Computed values

Tc3Ge(10-10) surface in P6_3/mmc, hexagonal was studied in DFT (r2SCAN), where its E_surf equals 1.50 J m-2.

Zr4SiN3(0001) surface in P6_3/mmc, hexagonal was studied in DFT (r2SCAN), where its E_surf equals 2.26 J m-2.

Within DFT (r2SCAN), the (103) surface of La2FeO4 in I4/mmm (remark: may be polar) is found to have an E_surf of 1.08 J m-2.

Within DFT (r2SCAN), Al2Ir(1 1 0) surface in I4/mmm, tetragonal is found to have an E_surf of 0.84 J m-2.

Ti16N15(0 0 1) surface in P4/mmm, tetragonal was studied in DFT (r2SCAN), where its E_surf equals 1.55 J m-2.

Within DFT (r2SCAN), Ba24IrB8O24P7(01-11) surface in P-3m1, trigonal is found to have an E_surf of 0.66 J m-2.

Within DFT (r2SCAN), the (001) surface of NiB in P42/nmc (no spin) is found to have an E_surf of 2.02 J m-2.

Within DFT (r2SCAN), langasite(10-10) surface in P3, trigonal is found to have an E_surf of 1.17 J m-2.

AcO(01-13) surface in P-3m1, trigonal was studied in r2SCAN+rVV10, where its E_surf equals 0.82 J m-2.

Within DFT (r2SCAN), CaB2C2(0 0 1) surface in I4/mcm, tetragonal is found to have an E_surf of 1.39 J m-2.

Within r2SCAN+rVV10, the (131) surface of V3Si5As in C2 is found to have an E_surf of 2.02 J m-2.

SnCaTeSe(1 1 1) surface in P4/mmm, tetragonal was studied in r2SCAN+rVV10, where its E_surf equals 0.46 J m-2.

Within r2SCAN+rVV10, SnCdAg2Se4(1 1 0) surface in Pc, monoclinic is found to have an E_surf of 0.34 J m-2.

BeZnSi2N4(0 1 0) surface in Pc, monoclinic was studied in DFT (r2SCAN), where its E_surf equals 2.26 J m-2.

The (0001) surface of MgSnO3 in R3c was studied in DFT (r2SCAN) (remark: may be polar), where its E_surf equals 1.80 J m-2.

lanarkite-type dilead molybdate(1 1 -1) surface was studied in DFT (r2SCAN), where its E_surf equals 0.25 J m-2.

W4TiC5(0 0 1) surface in Amm2, orthorhombic was studied in DFT (r2SCAN), where its E_surf equals 3.13 J m-2.

The (010) surface of Zr3WRe5 in Cmcm was studied in DFT (r2SCAN), where its E_surf equals 2.84 J m-2.

Within DFT (r2SCAN), VPaO5(1 0 0) surface in Pba2, orthorhombic is found to have an E_surf of 0.76 J m-2.

Within DFT (r2SCAN), BeNi2V(0 0 1) surface in P4/mmm, tetragonal (spin-restricted) is found to have an E_surf of 2.59 J m-2.

Within DFT (r2SCAN), ordered TiGe0.5Si0.5(0 0 1) surface in Pmn2_1, orthorhombic is found to have an E_surf of 1.66 J m-2.

ReO3-type aluminum fluoride(1 1 0) surface was studied in DFT (r2SCAN), where its E_surf equals 0.81 J m-2.

Within DFT (r2SCAN), Cd4Pt(3 2 1) surface in Im-3m, cubic is found to have an E_surf of 0.98 J m-2.

Within DFT (r2SCAN), RuLiO2(2 0 -1) surface in C2/m, monoclinic is found to have an E_surf of 1.30 J m-2.

YLa31CTe23(1 -1 0) surface in P1, triclinic was studied in r2SCAN+rVV10, where its E_surf equals 0.90 J m-2.

Within DFT (r2SCAN), the (01-12) surface of CuHf2BTe2 in P3m1 is found to have an E_surf of 0.62 J m-2.

Within DFT (r2SCAN), TaCoSr2O6(10-10) surface in P6_3/mmc, hexagonal (spin-restricted) (remark: may be polar) is found to have an E_surf of 1.86 J m-2.

W2TiB4(0 1 5) surface in Pmma, orthorhombic was studied in DFT (r2SCAN), where its E_surf equals 2.72 J m-2.

The (011) surface of OsGa2 in Fddd was studied in DFT (r2SCAN), where its E_surf equals 1.84 J m-2.

BeTa3B5(30-32) surface in P-62m, hexagonal was studied in DFT (r2SCAN), where its E_surf equals 2.46 J m-2.

Within DFT (r2SCAN), Si9O2N6(1 0 -2) surface in P2_1, monoclinic (remark: may be polar) is found to have an E_surf of 1.88 J m-2.

ordered Mg0.5Zn0.5As2(2 2 1) surface in P222_1, orthorhombic was studied in DFT (r2SCAN) (remark: may be polar), where its E_surf equals 0.63 J m-2.